Simulation summary

crystal & symmetry & system & theory & result \\
\hline
SrThBr6 & R-3, #148 & -1% biaxial strain in the (0001) plane & r²SCAN & lowest ω_opt(Γ) (< 0 if imaginary) 36.25 1/cm; mean clamped-ion dielectric constant 3.182; isotropically averaged refractive index n(λ → ∞) 1.784; double refraction (ne − no) 0.006 \\
ordered Mg0.5Zn0.5O & R3m, #160 & - & GGA-PBEsol & lowest ω_opt(Γ) (< 0 if imaginary) 117.1 1/cm; average κL at 300 K 41.84 W m⁻¹ K⁻¹; κL perpendicular to c at 300 K 47.53 W m⁻¹ K⁻¹; lattice thermal conductivity κL along c at 300 K 30.47 W m⁻¹ K⁻¹; orientation-averaged phonon thermal conductivity at 300 K for isotopically pure material 45.60 W m⁻¹ K⁻¹ \\
Co6Zn3Si2Ge & Cmmm, #65 & - & r²SCAN & lowest ω_opt(Γ) (< 0 if imaginary) 130.8 1/cm \\
Cd4Mg2Se3STe2 & C2 & - & SevenNet-l3i5 (machine-learned potential) & lowest ω_opt(Γ) (< 0 if imaginary) 34.45 1/cm \\
Si5C3Ge2 & I-4m2 & +1.6% biaxial strain in the (001) plane, other dimensions held & PET-OMAD-S (machine-learned potential) & lowest ω_opt(Γ) (< 0 if imaginary) 57.40 1/cm \\
CaAl2O4 & P2_1/m, #11 & -1.6% biaxial strain in the (001) plane & GGA-PBEsol & lowest ω_opt(Γ) (< 0 if imaginary) 162.6 1/cm \\
TaMo3 & Immm, #71 & +3% shear strain between [010] and [001] & HSE06 & lowest ω_opt(Γ) (< 0 if imaginary) 168.6 1/cm \\
LaIr2B2N & I4/mmm, #139 & - & HSE06 & lowest ω_opt(Γ) (< 0 if imaginary) 103.4 1/cm \\
Mg2Hg2Se3Te & R3m, #160 & - & MACE-MPA-0 (machine-learned potential) & lowest ω_opt(Γ) (< 0 if imaginary) 20.66 1/cm \\
Zr2InAl & P4/mmm & -1% biaxial strain in the (100) plane & HISS & lowest ω_opt(Γ) (< 0 if imaginary) 109.0 1/cm \\
HfCu2Zn & P4/mmm, #123 & - & PET-MAD-S 1.6 (machine-learned potential) & lowest ω_opt(Γ) (< 0 if imaginary) 83.61 1/cm \\
SrOBr & C2/m & - & MACE-MPA-0+D3(BJ) (machine-learned potential) & lowest ω_opt(Γ) (< 0 if imaginary) 63.48 1/cm \\
Ti2GaGe3 & Amm2 & +1.6% biaxial strain in the (001) plane & GGA-PBEsol & lowest ω_opt(Γ) (< 0 if imaginary) 99.64 1/cm \\
Au2In2BiSb & P-4m2, #115 & +3% biaxial strain in the (001) plane & r²SCAN & lowest ω_opt(Γ) (< 0 if imaginary) 35.74 1/cm \\
SrCdAsI & R-3m & +1% biaxial strain in the (0001) plane & PET-OMat-S+D3(BJ) (machine-learned potential) & lowest ω_opt(Γ) (< 0 if imaginary) 27.60 1/cm \\
IrAg7 & Fm-3m, #225 & - & HSE06 & lowest ω_opt(Γ) (< 0 if imaginary) 75.22 1/cm \\